Calculated properties

Compound, Symmetry, Functional, Result, measured
ZrCuInGa, Pmmm, r2SCAN, atomic volume 17.7 Å³ per atom, -
NpSc2Cs2Te6, C2/m, r²SCAN+rVV10, Cs 5p orbital occupancy per atom 6.0; mean energy of the filled cesium 5p states measured from the valence band edge -8.67 eV; Sc 3d orbital occupancy per atom 1.6; Np 6d orbital occupancy per atom 2.4; Np 5f orbital occupancy per atom 4.0; mean energy of the filled neptunium 5f states measured from the valence band edge -0.80 eV, -
CoMnVTi, P4mm, r2SCAN, Vzz(Ti) 0.45 ×10²¹ V/m²; EFG asymmetry parameter η at the Ti site 0.00; absolute value of eQV_zz/h at the titanium nucleus 2.66 MHz; highest nuclear quadrupole resonance frequency of titanium 0.570 MHz; Vzz(V) 0.95 ×10²¹ V/m²; EFG asymmetry parameter η at the V site 0.00, -
NpTl8S6, R-3, r²SCAN+rVV10, size of the spin moment per neptunium atom with spin-orbit interaction included 2.82 μB, -
InSnVF6, P1, r²SCAN+U+rVV10, atomic volume 15.7 Å³ per atom, -
BeKAsO4, I-4, r2SCAN, distance to the convex hull 14 meV atom⁻¹; cohesive energy per atom 4.78 eV per atom; density 3.19 g/cm^3, -
ZnTbCsS3, Cmcm, r²SCAN+rVV10 shifted to the HSE06 gap, refractive index extrapolated to infinite wavelength 2.17; ε∞ 4.70; index of refraction n for 589 nm light 2.26; long-wavelength Δn 0.100; birefringence value (Δn) at λ = 589 nm 0.119; V-number 18, -
ScK5O4, Pmmn, r2SCAN, energy separation between the two highest valence bands 0.00 eV, -
V2TlO6, C2/m, r2SCAN, O 2p orbital occupancy per atom 4.7; barycentre of the filled part of the O 2p band referenced to the Fermi energy -4.07 eV, -
SnMgBa2, Fm-3m, r2SCAN, Ba 5p orbital occupancy per atom 6.0; barycentre of the filled part of the Ba 5p band referenced to the Fermi energy -14.36 eV; Sn 5s orbital occupancy per atom 1.8; barycentre of the filled part of the Sn 5s band referenced to the Fermi energy -6.80 eV; Sn 5p orbital occupancy per atom 4.1; barycentre of the filled part of the Sn 5p band referenced to the Fermi energy -1.37 eV, -
Al11ZnTi4, P4mm, r2SCAN, Vzz(Zn) 4.61 ×10²¹ V/m²; EFG asymmetry parameter η at the Zn site 0.00; absolute value of eQV_zz/h at the zinc nucleus 13.6 MHz; highest nuclear quadrupole resonance frequency of zinc 4.08 MHz, -
L21 AlMnCo2, -, r2SCAN, magnetic moment per atom 1.03 Bohr magnetons per atom, saturation moment per atom = 1 μB
Ni9V2Si, P4/mmm, r2SCAN, shear modulus of elasticity 103 GPa; Young's modulus 270 GPa; Poisson's ratio 0.31; density 8.47 g/cm^3; modulus of hydrostatic compression 232 GPa; universal anisotropy index A^U 0.58, -
NiNbRbS3, P2_1/m, r2SCAN, average Bader volume of Rb 26.3 Å³; average Bader volume of Ni 11.6 Å³; average Bader volume of Nb 12.3 Å³; average Bader volume of S 25.8 Å³, -
PtLaCaGe2, C2/m, r2SCAN, elastic tensor component C11 104 GPa; elastic tensor component C12 55.4 GPa; elastic tensor component C13 45.4 GPa; elastic tensor component C22 135 GPa; elastic tensor component C23 64.3 GPa; elastic tensor component C33 121 GPa, -
Ga2AgPd8, C2/m, r2SCAN, Ga 4p orbital occupancy per atom 2.0; barycentre of the filled part of the Ga 4p band referenced to the Fermi energy -3.99 eV, -